| Crystal | Symmetry | System | Theory | Remark | Result |
|---|---|---|---|---|---|
| NiSn2 | Fm-3m | neutral H interstitial, 24-atom cell | r²SCAN | - | electronic density of states near the Fermi level (within about 0.4 eV) 0.347 states/eV per atom |
| HfNbRh6 | P4/mmm | - | r²SCAN | - | electronic density of states near the Fermi level (within about 0.4 eV) 0.691 states/eV per atom |
| Ti5Sn3O | P63/mcm | neutral Sn-on-Ti antisite defect (8-fold site), 36-atom cell | HSE | - | electronic density of states near the Fermi level (within about 0.4 eV) 0.487 states/eV per atom |
| Y5Ni2Te | Fmmm | Br substituting for Te, 1 in 4 | LDA | - | electronic density of states near the Fermi level (within about 0.4 eV) 1.032 states/eV per atom |
| Ta6Ru5Rh | C2/m | - | vdW-DF3-opt1 | - | electronic density of states near the Fermi level (within about 0.4 eV) 0.646 states/eV per atom |
| In3Ga2PSb4 | R3m | Ge replacing Sb (site 2 of 4), 1 in 16 | r²SCAN | - | electronic density of states near the Fermi level (within about 0.4 eV) 0.132 states/eV per atom |
| Ti3Mo | Fm-3m | - | AM05 | - | electronic density of states near the Fermi level (within about 0.4 eV) 1.841 states/eV per atom; maximum local spin moment 0.002 μB |
| A15 V3Sn | Pm-3n | Sc substituting for Sn, 1 in 8 | HSE | - | electronic density of states near the Fermi level (within about 0.4 eV) 0.808 states/eV per atom |
| CaPdPtGe2 | Cmme | As substituting for Ge (5-fold site), 1 in 12 | r2SCAN+SOC | - | electronic density of states near the Fermi level (within about 0.4 eV) 0.439 states/eV per atom |
| Sr4TaTi3O12 | Im-3m | - | r²SCAN | - | electronic density of states near the Fermi level (within about 0.4 eV) 0.172 states/eV per atom |
| RhNiCu2Al4 | C2 | Pt replacing Ni, 1 in 4 | r²SCAN | - | electronic density of states near the Fermi level (within about 0.4 eV) 0.299 states/eV per atom |
| Pt2CuZn | P4/mmm | - | GGA-PBEsol | doubtful: the average over energy may be far from the value at the Fermi level itself, and can even change the other way | electronic density of states near the Fermi level (within about 0.4 eV) 0.585 states/eV per atom |